First-principles data

Within r2SCAN meta-GGA, Ga8SbP7 (space group F-43m, No. 216) is found to have a cell volume per atom of 21.2 Å3/atom. Cs2CaF4 (space group I4/mmm, No. 139) was studied in r²SCAN+U, at the ground state's structure, where its predicted Ce³⁺ 5d level position below the host CBM equals 1.11 eV. Lu2ReIr3 (space group P6_3/mmc, No. 194) was studied in r2SCAN meta-GGA, where its 300 K resistivity of 8-nm-wide square nanowires calculated with the r²SCAN functional equals 22.8 uOhm cm. Bi8Cd16Sb7AsO48 (space group R3, No. 146) was studied in r²SCANh, where its magnetic moment per atom equals 0.00 μ_B/atom. Within HSE06 hybrid DFT, GdHI2 (space group P6_3/mmc, No. 194) is found to have a calculated bandgap energy of 3.70 eV. Si2Se (space group Pmmn) (orbitals: Se Si) was studied in r²SCAN+D4, where its calculated difference between the minimum direct gap and the fundamental band gap of the freestanding monolayer equals 0.00 eV, its ionisation energy of a free-standing layer equals 4.84 eV, its vacuum level offset ΔE_vac between the two sides of an isolated layer equals 0.00 eV, its calculated bulk-to-monolayer band-gap widening equals 0.12 eV and its total magnetic moment per area of an isolated single layer equals 0 μB per nm². Within r²SCAN+rVV10, stannite copper cadmium tin sulphide is found to have an elastic shear modulus of 25 GPa and a Young's modulus of 67 GPa. GaSn2Bi (space group I-42d, No. 122) was studied in r²SCAN+rVV10, where its ρ_calc equals 6.42 g/cm3, its decomposition energy (negative if stable) equals 50 meV per atom, its cohesive energy equals 3.05 eV atom⁻¹ and its density of states at the Fermi level equals 0.09 per eV per atom. Within r2SCAN meta-GGA, the (001) surface of Tl2Ti2O5 (space group C2/m) is found to have an adsorption energy of H2O at a cation site of -0.77 eV. Substitutional Ag on the Te site in TeSO4 (space group Cc, No. 9) was studied in r²SCAN, against HSE06's band edges, where its deepest defect transition level, from the nearer of the VBM and CBM equals 1.67 eV. The (101) surface of Fe4Al3Si (space group I4/mmm, No. 139) (slab: large) was studied in RPBE, where its RPBE-calculated oxygen adsorption energy ΔE_O* equals -0.734 eV. Within r2SCAN meta-GGA, AgPd2Se3 (space group P-3m1, No. 164) is found to have a cell volume per atom of 20.5 Å3/atom. Within r2SCAN meta-GGA, MnNi12Sb3 (space group P4/mmm, No. 123) is found to have a cell volume per atom of 12.2 Å3/atom. alpha-tricalcium dinitride (NSP calculation) was studied in r2SCAN meta-GGA, where its calculated minimum direct band gap equals 1.57 eV. Experimentally, Ca3N2 (α, anti-bixbyite, Ia-3) has a band gap of 1.55 eV. NaPd3InSn (space group P3m1, No. 156) was studied in r2SCAN meta-GGA, where its cell volume per atom equals 20.4 Å3/atom. Within r²SCAN+U, interstitial Na in BaDyFe4O7 (space group P1, No. 1) (remark: 4f moments left out) is found to have an interstitial sodium binding energy of -0.61 eV, an intercalation voltage for one added Na atom of -0.61 V, a relaxation volume of one Na interstitial of 9.2 Å^3 and a change in total cell magnetisation on addition of one sodium atom of -3 μB. Within r2SCAN meta-GGA, the (10-11) surface of Sr3Cu8Sn4 (space group P63mc) is found to have a surface energy of 0.85 J/m2. Within r²SCAN+rVV10, BiRhSe (space group P213) is found to have an enthalpy of formation of -0.50 eV atom⁻¹. Within r²SCAN+rVV10, TiAuAl2 (space group P4/mmm, No. 123) is found to have a bulk modulus K of 141 GPa. Within r2SCAN meta-GGA, NbNi12Sn3 (space group P4/mmm, No. 123) is found to have a magnetic moment per atom of 0.00 μ_B/atom. Within the study of doping limits (r²SCAN, against HSE06's band edges), double perovskite Ba2MgMoO6 is found to have an n-type doping limit below the conduction band minimum of -0.73 eV and a lowest Fermi level attainable by p-type doping, referenced to the VBM of 1.14 eV. Within HSE06 hybrid DFT, Ca3AlSb3 (space group Pnma) is found to have an enthalpy of formation of -0.97 eV atom⁻¹. CdSnSb2 (space group I-42d, No. 122) was studied in evGW0 from r²SCAN, where its lowest direct quasiparticle bandgap at the evGW₀ level equals 0.30 eV. Within r2SCAN meta-GGA, the (11-23) surface of Ti3N2 (space group R-3c, No. 167) (remark: on (11−23), with the saddle 1.36 eV below the gas) is found to have a r2SCAN H2O(g) dissociative chemisorption barrier of 0.00 eV.